Formula & Symmetry & Case & Theory & Remark & Formation energy E_f [eV] \\
\hline
NbMo3S7Se & Cm & neutral Mo vacancy (next to 6 S), 24-atom cell, from the pure elements & MACE-MPA-0 (machine-learned potential) & doubtful: it includes the strain energy of another functional's geometry & 4.84 \\
Mg3Y3PdCuAl & P3 & neutral Pd-on-Mg antisite, 27-atom cell, from the pure elements & DFT-r2SCAN & - & -0.76 \\
MgHf2O5 & Cmc21, orthorhombic & neutral oxygen-site vacancy (V_{O}) (site 3 of 5), pure-element reservoirs, 32-atom supercell & SevenNet-0 (machine-learned potential) & - & 7.39 \\
Zn2SnSe4 & P-42m, tetragonal & neutral tin-site vacancy (V_{Sn}), pure-element reservoirs, 28-atom supercell & WC & doubtful: it includes the strain energy of another functional's geometry & 2.53 \\
CaTiIr2Ge & I-4m2, tetragonal & neutral antisite titanium on the calcium sublattice (Ti_{Ca}), pure-element reservoirs, 25-atom supercell & r²SCAN+SOC & doubtful: it includes the strain energy of another functional's geometry & 1.17 \\
Ag2ZnSnS2Te2 & Fmm2, orthorhombic & neutral neon interstitial defect (Ne_{i}), pure-element reservoirs, 32-atom supercell & DFT-PBEsol & - & 1.04 \\
MnFe4Co2Ni & I4/mmm & neutral Mn vacancy, 32-atom cell, from the pure elements & DFT-r2SCAN & - & 1.12 \\
CaCuSn & Pnma, orthorhombic & neutral antisite tin on the calcium sublattice (Sn_{Ca}), pure-element reservoirs, 24-atom supercell & DFT-r2SCAN & - & 2.29 \\
FePtPdCu & I-4m2, tetragonal & neutral antisite copper on the iron sublattice (Cu_{Fe}), pure-element reservoirs, 32-atom supercell & r²SCAN+rVV10 & - & 0.43 \\
Hf2TiSe3Te3 & P3m1 & neutral Se vacancy (site 3 of 3), 36-atom cell, from the pure elements & rVV10 & - & 3.85 \\
MgPb3SnS5 & Cm, monoclinic & neutral interstitial magnesium (Mg_{i}), pure-element reservoirs, 30-atom supercell & PET-OMAD-S (machine-learned potential) & - & 0.60 \\
Ni9In2Sb & P4/mmm, tetragonal & neutral nickel-site vacancy (V_{Ni}) (site 4 of 4), pure-element reservoirs, 48-atom supercell & DFT-r2SCAN & - & 0.88 \\
double perovskite MgLa2GeO6 & - & neutral lanthanum-site vacancy (V_{La}), pure-element reservoirs, 30-atom supercell & SCAN+rVV10 & doubtful: it includes the strain energy of another functional's geometry & 13.77 \\
Cu3Au-type ScIr3 & - & neutral scandium-site vacancy (V_{Sc}), 32-site supercell, μ_Sc at the Sc-rich limit & r²SCAN+SOC & doubtful: it includes the strain energy of another functional's geometry & 4.84 \\
Pd2Se3 & R-3c, rhombohedral & neutral antisite selenium on the palladium sublattice (Se_{Pd}), 30-site supercell, μ_Se at the Se-rich limit & DFT-HSE06 & doubtful: it includes the strain energy of another functional's geometry & 1.63 \\
In5GaAs2Sb4 & P1, triclinic & neutral antimony-site vacancy (V_{Sb}) (site 2 of 4), pure-element reservoirs, 36-atom supercell & DFT-PBEsol & doubtful & 1.96 \\
PdCuAl2 & P4/mmm, tetragonal & neutral copper-site vacancy (V_{Cu}), pure-element reservoirs, 32-atom supercell & TM & - & 0.72 \\
Mg2Sc3Ag3 & P-1, triclinic & neutral antisite silver on the scandium sublattice (Ag_{Sc}) (next to 6 Ag, 4 Mg and 4 Sc), pure-element reservoirs, 32-atom supercell & DFT-HSE06 & doubtful: it includes the strain energy of another functional's geometry & 0.31 \\
Ti2HgBr4 & C2/m, monoclinic & neutral bromine-site vacancy (V_{Br}) (site 2 of 2), pure-element reservoirs, 28-atom supercell & DFT-PBEsol & - & 3.30 \\
Mo2AsS2 & P-1 & neutral As vacancy, 30-atom cell, from the pure elements & DFT-PBEsol & - & 1.96 \\
SrMg11Ni & P-1, triclinic & neutral magnesium-site vacancy (V_{Mg}) (next to 10 Mg), pure-element reservoirs, 26-atom supercell & DFT-HSE06 & doubtful: it includes the strain energy of another functional's geometry & 0.67 \\
MgY2S4 & Cmc21, orthorhombic & neutral interstitial sulfur (S_{i}), pure-element reservoirs, 42-atom supercell & PET-MAD-S 1.6 (machine-learned potential) & - & 1.57 \\
In2Ga4PAs5 & Cm, monoclinic & neutral arsenic-site vacancy (V_{As}) (site 2 of 5), pure-element reservoirs, 36-atom supercell & DFT-r2SCAN & - & 3.66 \\
La2Y3LuO9 & P3m1, trigonal & neutral oxygen-site vacancy (V_{O}) (site 6 of 9), pure-element reservoirs, 45-atom supercell & SevenNet-l3i5+D3(BJ) (machine-learned potential) & - & 6.74 \\
Ga6PAs5 & P-4m2, tetragonal & neutral gallium-site vacancy (V_{Ga}) (site 1 of 3), pure-element reservoirs, 24-atom supercell & PET-MAD-S 1.6 (machine-learned potential) & - & 3.69 \\
BaCaZnSe3 & Cmcm, orthorhombic & neutral selenium-site vacancy (V_{Se}) (6-fold site), pure-element reservoirs, 36-atom supercell & r²SCAN+D3(BJ) & - & 4.07 \\
K4ThO4 & C2/m, monoclinic & neutral antisite thorium on the potassium sublattice (Th_{K}) (4-fold site), pure-element reservoirs, 27-atom supercell & MACE-MPA-0 (machine-learned potential) & - & -2.76 \\
GaAl5As5Sb & Pm, monoclinic & neutral aluminum-site vacancy (V_{Al}) (site 5 of 5), pure-element reservoirs, 48-atom supercell & DFT-HSE06 & doubtful: it includes the strain energy of another functional's geometry & 4.35 \\
Y8CTe3S3 & R-3m, rhombohedral & neutral yttrium-site vacancy (V_{Y}) (3-fold site), pure-element reservoirs, 30-atom supercell & DFT-PBEsol & - & 2.12 \\
Co3Pt & I4/mmm, tetragonal & neutral platinum-site vacancy (V_{Pt}), 32-site supercell, μ_Co at the Co-rich limit & SOGGA11 & doubtful: it includes the strain energy of another functional's geometry & 1.51 \\
WMo5Ir4Pt2 & Pmm2, orthorhombic & neutral molybdenum-site vacancy (V_{Mo}) (site 1 of 5), pure-element reservoirs, 48-atom supercell & DFT-HSE06 & doubtful: it includes the strain energy of another functional's geometry & 3.11 \\
H2MnAsO5 & C2/c, monoclinic & neutral hydrogen-site vacancy (V_{H}), pure-element reservoirs, 36-atom supercell & DFT-PBEsol & not the ground state & 1.39 \\